When AlGeO3 [P-31m, #162] is calculated with DFT-r2SCAN, the binding energy of a hydrogen-like donor is 129.4 meV, the orbital radius of a hydrogen-like donor is 7.3 Å, the binding energy of a hydrogen-like acceptor is 324.0 meV, the orbital radius of a hydrogen-like acceptor is 3.0 Å and the static permittivity that screens a point charge is 7.8.